DFT results

When a Pt adatom on Mo(211) is calculated with transition-state theory on PBEsol with r2SCAN+rVV10's prefactor (remark: the same calculation in r2SCAN+rVV10 missed its lab check on barriers; the prefactor is assumed, and may be tenfold off), the rate constant kex(25 °C) per path for exchange with a surface atom is 3.8e-13 s⁻¹, the rate constant kex(100 °C) per path for exchange with a surface atom is 3.3e-08 s⁻¹, the rate constant kex(250 °C) per path for exchange with a surface atom is 0.014 s⁻¹ and the rate constant kex(400 °C) per path for exchange with a surface atom is 18 s⁻¹.
We ran transition-state theory on PBEsol with r2SCAN+rVV10's prefactor on a single Ni adatom on 1.5% biaxially tensile-strained Cu(110) (remark: not checked against measurements; the adatom is metastable, as it's lower once it enters or rearranges the surface; the prefactor is assumed, and may be tenfold off) and found that its rate constant kex(25 °C) per path for exchange with a surface atom is 770000 s⁻¹, its rate constant kex(100 °C) per path for exchange with a surface atom is 1.6e+07 s⁻¹, its rate constant kex(250 °C) per path for exchange with a surface atom is 5e+08 s⁻¹ and its rate constant kex(400 °C) per path for exchange with a surface atom is 3.4e+09 s⁻¹.